First-principles data

* CsAlS2 (space group C2/c): PBEsol volume 30.0 Å³/atom
* Ta3WSeTe7 (space group R3m): r2SCAN+rVV10 formation energy -0.34 eV/atom
* CaAg2SnSe4 (space group I-42m), on the lattice of CaAg2SnS4: GW (G0W0 from r2SCAN) calculated smallest direct gap 1.864 eV
* Zr3TaGe2 (space group No. 164): PBEsol volume 18.4 Å³/atom
* IrPd2NiSi4 (space group No. 6): SevenNet-l3i5 (machine-learned potential) (remark: without LO-TO splitting) highest zone-center phonon 393 cm-1
* O (oxygen) (space group No. 136), pressure: 4 GPa: r2SCAN+D3(BJ) volume 12.8 Å³/atom
* Ag3In2 (space group No. 164): LDA lowest optical phonon at the zone centre (negative if imaginary) 62.37 cm⁻¹
* ordered Mg0.25Cd0.5Zn0.25Te (space group No. 160), R3m ordering, 20% unlike pairs: PET-OMat-S (machine-learned potential) formation energy -0.56 eV/atom